Computed values

r2SCAN+rVV10 run on clean molybdenum (110) surface, MoO2Cl2 adsorbed on a full inhibitor layer of (dimethylamino)trimethylsilane (bound by SiMe3(NMe2) → SiC5H14N* + ½ H2; 2.0 per nm²), less one molecule per cell,, 1.54 nm² cell (remark: not checked against measurements) finished: molecular adsorption energy (negative if bound) = -5.57 eV
r2SCAN+rVV10//PBE0-D3(BJ) run on gas-phase reaction CH3C(CH3)C(CH3)CH3 → dmbd + H2, dmbd: 2,3-dimethylbutadiene (remark: not checked against measurements) finished: reaction enthalpy at 298 K = 115.3 kJ/mol
optB88-vdW//rev-vdW-DF2 run on Br atom transfer from adsorbed SiBr₂Cl₂ to the Si-terminated NbSi₂(101̄2) surface, leaving SiBrCl₂* (remark: the same calculation in rev-vdW-DF2 missed its lab check) finished: activation barrier from the adsorbed reactant = 0.35 eV, energy of the transition state relative to the gas-phase reactant = -0.23 eV
DFT-HSE06 run on wurtzite BeO (P63mc), interstitial B, with the pure elements as reservoirs (remark: a lower state may be missing; the guest may have taken a host atom's site; not checked against measurements) finished: formation energy with Fermi level at valence band top (charge +3) = -5.74 eV
B2GP-PLYP-D3(BJ)//ωB97X-D3(BJ) run on gaseous C4F10, name: decafluorobutane (remark: not checked against measurements) finished: adiabatic electron affinity (the anion is much stretched) = 0.04 eV, anion vertical detachment energy (the anion is much stretched) = 3.07 eV
transition-state theory on ωB97M-V//r2SCAN+rVV10 run on amorphous HfO₂ with 6.7 OH/nm², reaction O-H* + HfI4 → O-HfI3* + HI, 1.19 nm² cell, gas at 10 Pa (remark: r2SCAN+rVV10 missed its lab check on sticking probabilities; one patch of a glass that a learned potential made; with estimated vibrations) finished: log10 of the net rate per site in s⁻¹, ignoring competing reactions (150 °C) = 2.3, log10 of the net rate per site in s⁻¹, ignoring competing reactions (250 °C) = 3.8, log10 of the net rate per site in s⁻¹, ignoring competing reactions (350 °C) = 3.9, log10 of the net rate per site in s⁻¹, ignoring competing reactions (450 °C) = 3.9
r2SCAN + Boltzmann transport with a constant mean free path run on hexagonal YRu₃B₂ (No. 191), r2SCAN structure (remark: this method missed its lab check; the bands' parts of the mean Hall coefficient nearly cancel, so unequal scattering could change even its sign) finished: apparent carrier density from the size of the mean Hall coefficient at 295 K = 19.5 ×10²² cm⁻³, Hall mobility at 295 K per nm of mean free path = 0.288 cm²/(V s)
r2SCAN+rVV10 run on Ruddlesden-Popper Ca3Hf2O7, stress-free, space group Cmc21, the ideal Ruddlesden-Popper cell's axes a ≤ b (remark: not checked against measurements) finished: mean polar displacement of Hf along a = 0.036 Å, mean polar displacement of Hf along b = 0.036 Å, mean polar displacement of Hf along c = 0.000 Å, ionic polarization from formal charges = 13.9 μC/cm²
LAK on r2SCAN geometries run on amorphous Ga-Zn-O with Ga:Zn = 1:1, O atom (bonded to 4 Zn; 3.04 Å from the defect) at an O vacancy holding one H (charge +1; as H on metal; the missing O was bonded to 2 Ga and 2 Zn; nearest metals Zn at 1.8 Å, Zn at 2.0 Å, Ga at 2.5 Å, Zn at 3.0 Å and Ga at 3.0 Å) (remark: such values missed their lab check; a learned potential made the glass) finished: quadrupole coupling C_Q of ¹⁷O = -0.64 MHz
optB88-vdW//rev-vdW-DF2 run on decomposition of adsorbed SiHN(C(CH₃)(NCH₃))(CH₃) to adsorbed SiN(C(CH₃)(NCH₃))(CH₃) and adsorbed H over Ni(111) (remark: not checked against measurements) finished: reaction energy (each species adsorbed separately) = -0.28 eV
ωB97M-V//r2SCAN+rVV10 run on a-Si₃N₄ with 4.3 NH₂/nm² and 4.3 NH/nm², reaction Mo(cht)(CO)3 → Mo(cht)(CO)2* + CO (Mo(cht)(CO)3 = tricarbonyl(cycloheptatriene)molybdenum), 1.16 nm² cell (remark: not checked against measurements; its edge-sharing tetrahedra may be unusually reactive; one patch of a glass that a learned potential made; the slab has a lower form) finished: reaction energy (from the separated reactants to the adsorbed products) = -0.32 eV, reaction energy (from the separated reactants to the separated products) = -0.14 eV, desorption energy of the gaseous product = 0.18 eV
CCSD(T)//ωB97X-D3(BJ) run on gaseous SiS, name: silicon monosulfide (remark: not checked against measurements) finished: vertical electron affinity = 0.34 eV, adiabatic electron affinity = 0.51 eV, anion vertical detachment energy = 0.56 eV
r2SCAN+rVV10 run on scandium-doped wurtzite AlN (12.5% of cation sites), stress-free, one quasi-random Al42Sc6N48 cell finished: mean Bader charge of Al = 2.50 e, mean Bader charge of Sc = 1.89 e, mean Bader charge of N = -2.42 e
r2SCAN+rVV10//rev-vdW-DF2 run on bond cleavage in adsorbed C₂H₅ yielding CH₃CH* + H* on the Mo/Si termination of tetragonal MoSi₂(110) (remark: not checked against measurements) finished: reaction energy (each species adsorbed separately) = -0.11 eV
ωB97X-D3(BJ) run on gaseous GaMe3(PMe3), name: trimethyl(trimethylphosphine)gallium finished: zero-point energy = 6.052 eV
r2SCAN-D4//ωB97X-D3(BJ) run on gas-phase electron-impact dissociative ionization Pd(O₂CH) + e⁻ → O₂CH⁺ (rearranged) + Pd + 2e⁻ (remark: not checked against measurements) finished: thermochemical threshold energy at 0 K = 10.94 eV
PBE0-D3(BJ)//ωB97X-D3(BJ) run on the gas-phase protolysis Al(CH3)2Cl + HCl → Al(CH3)Cl2 + CH4 finished: reaction enthalpy at 298 K = -155.4 kJ/mol
HSE06-D3(BJ)//r2SCAN+rVV10 run on AlN(0001) with three NH₂ and one NH₃ per four surface Al atoms, reaction N-H* + MoF6 → N-MoF5* + HF, 1.00 nm² cell (remark: r2SCAN+rVV10 missed its lab check on barriers; a lower path may exist; a proton moves first, over the path's highest saddle; other bonds change too; the polar slab has an unscreened field) finished: transition-state energy (relative to the separated reactants, after a proton's move) = -1.22 eV
DFT-r2SCAN run on ZrO2 (P42/nmc), Pd on Zr's site (remark: the spin is unsure) finished: unpaired electrons (charge -4) = 0.0, local moment on the Pd atom (charge +6, in its PAW sphere) = 0.38 μB, local moment on the Pd atom (charge +3, in its PAW sphere) = 0.06 μB, local moment on the Pd atom (charge -3, in its PAW sphere) = 0.71 μB
r2SCAN+rVV10 run on Si₄O₅N₂ in non-crystalline form, reaction Si-N + HF → Si-F + H-N of one molecule with one Si-N bond, at one 1.71 Å bond picked as typical, with the attacked Si bonded to 1 O and 3 N, and the leaving N to 3 Si at angles of 113° and 119° to the bond (remark: this method missed its lab check on reaction energies; a learned potential made the glass; the attacked bond doesn't fully break) finished: free energy of reaction (each gas at 1 bar, 25 °C) = 0.85 eV, free energy of reaction (each gas at 1 bar, 400 °C) = 1.45 eV, free energy of reaction (each gas at 1 bar, 900 °C) = 2.23 eV
r2SCAN+rVV10//rev-vdW-DF2 run on solid Si2H6O (SMILES [SiH3]O[SiH3]), molecular crystal, space group P212121, 4 formula units per primitive cell (remark: the same calculation in rev-vdW-DF2 missed its lab check on differences between like compounds) finished: static sublimation energy (no vibrations) = 45.1 kJ/mol, sublimation enthalpy at 298 K = 39.3 kJ/mol
DFT-HSE06 run on HfO₂/SiO₂ on strained Si₀.₇₅Ge₀.₂₅(001) with the in-plane lattice constant of Si, Si atom (bonded to 1 O at 1.64 Å and 3 Si at 2.32 to 2.40 Å; 0.6 Å into the Si0.75Ge0.25 from the Si0.75Ge0.25/SiO2 interface at the channel's lower face) in a stack (remark: one small model of the interface; the alloy is an ordered stand-in) finished: intrinsic-atomic-orbital (IAO) charge of Si (ground state) = 0.58 e
r2SCAN-D4/SMD//B3LYP-D4 run on aqueous cleavage of the Si-O bond of Si(CH(CH3)2)(OH)2-OSiH3 (a cluster model of a low-k film or a silane's monolayer) by OH⁻, 3 further explicit waters, etchant at 1 mol/L, associative path (remark: this method missed its lab check) finished: Gibbs energy barrier at 25 °C (largest rise from the reactants or any minimum reached first) = 60.6 kJ/mol, log10 of the Eyring rate per bond in s⁻¹ (25 °C, 1 mol/L of etchant) = 2.2
r2SCAN+rVV10 run on NaCl-type AlN with La substituting 8.33% of the cations, stress-free, one quasi-random Al44La4N48 cell finished: effective coordination number of Al = 5.2, mean bond length of Al = 2.010 Å, effective coordination number of La = 6.3, mean bond length of La = 2.424 Å, effective coordination number of N = 4.9, mean bond length of N = 2.013 Å
CCSD(T)//ωB97X-D3(BJ) run on gas-phase dissociative electron attachment e⁻ + ZnMe(OiPr) → Zn(OiPr) + CH3⁻ (remark: not checked against measurements) finished: thermochemical threshold energy at 0 K = 3.23 eV
transition-state theory with Eckart tunneling on ωB97M-V//ωB97X-D3(BJ) run on gas-phase oxidative addition Rh(C2H4)2(acac) + NH3 → RhH(C2H4)2(acac)(NH2), acac: acetylacetonate (remark: this method missed its lab check on rates; may be far slower at low pressure) finished: log10 of the rate constant in cm³ molecule⁻¹ s⁻¹ (100 °C, high-pressure limit) = -35.5, log10 of the rate constant in cm³ molecule⁻¹ s⁻¹ (200 °C, high-pressure limit) = -30.7, log10 of the rate constant in cm³ molecule⁻¹ s⁻¹ (300 °C, high-pressure limit) = -27.6, log10 of the rate constant in cm³ molecule⁻¹ s⁻¹ (400 °C, high-pressure limit) = -25.3
DFT-HSE06 run on α-quartz SiO2 (P3221), Al on Si's site, charge 0, spin 1/2, about C1 symmetry, nucleus: O with 1 Si at 1.59 Å and 1 Al at 1.69 Å, 2.76 Å from the atom with the most spin (remark: HSE06, which gave the structure, may spread the hole too far) finished: net p spin on the atom (in its PAW sphere) = 0.047 electrons
transition-state theory on r2SCAN+rVV10 with RPBE's prefactor run on single Cu adatom at an A step (with a square microfacet) of fcc Co(111) (remark: this method missed its lab check on barriers) finished: rate per path of hopping along the step's foot (25 °C) = 7.2e+06 s⁻¹, rate per path of hopping along the step's foot (100 °C) = 1e+08 s⁻¹, rate per path of hopping along the step's foot (250 °C) = 2e+09 s⁻¹, rate per path of hopping along the step's foot (400 °C) = 1.1e+10 s⁻¹
ωB97M-V//ωB97X-D3(BJ) run on gaseous AlMe2(CH2tBu), name: dimethyl(neopentyl)aluminium (remark: the ion is at best metastable) finished: root-mean-square radius of the extra electron's orbital in the relaxed anion = 2.6 Å
LAK on r2SCAN geometries run on melt-quenched amorphous InGaZnO₄ (quench rate 3 K/ps), O atom (bonded to 1 In, 1 Ga and 1 Zn; to 1 In, 1 Ga and 2 Zn without the defect; 1.93 Å from the defect) at interstitial H (charge -1; as a hydroxyl; nearest metals Ga at 2.4 Å, Ga at 2.5 Å, Zn at 2.5 Å, Ga at 2.6 Å and In at 2.7 Å) (remark: such values missed their lab check; a learned potential made the glass; metals trap two of the electrons, and in HSE06 such forms are almost never as stable as charge +1; includes a lasting rearrangement of the glass) finished: quadrupole coupling C_Q of ¹⁷O = -3.42 MHz
transition-state theory on r2SCAN+rVV10 run on bare Cu(111), chlorotrimethylsilane adsorbed, 0.88 nm² cell finished: Arrhenius activation energy of molecular desorption (250 °C) = 0.48 eV, log10 of the prefactor of molecular desorption in s⁻¹ (250 °C) = 15.6, log10 of the rate constant of molecular desorption in s⁻¹ (150 °C) = 9.8, log10 of the rate constant of molecular desorption in s⁻¹ (250 °C) = 10.9, log10 of the rate constant of molecular desorption in s⁻¹ (350 °C) = 11.7, log10 of the rate constant of molecular desorption in s⁻¹ (450 °C) = 12.2
DFT-r2SCAN run on amorphous Ga-Zn-O with Ga:Zn = 5:1, Ga atom (neighbours O at 1.79, 1.82, 1.89 and 1.90 Å; nearest metal Ga at 2.89 Å; 4.72 Å from the defect) at an O vacancy (charge +1; the missing O was bonded to 3 Ga; nearest metals Ga at 1.6 Å, Ga at 2.7 Å, Ga at 2.8 Å, Ga at 3.1 Å and Ga at 3.4 Å) (remark: a learned potential made the glass; this form is never the stable one in HSE06) finished: net s spin on the atom (in its PAW sphere) = 0.001 electrons, net p spin on the atom (in its PAW sphere) = 0.001 electrons, net d spin on the atom (in its PAW sphere) = 0.000 electrons